DFT results

1. Si diffusion along the Σ17 (530)[001] symmetric tilt grain boundary in bcc Mo: RPBE (remark: the same calculation in r2SCAN missed its lab check) segregation energy from its most stable site in bulk Mo (negative if bound) -0.57 eV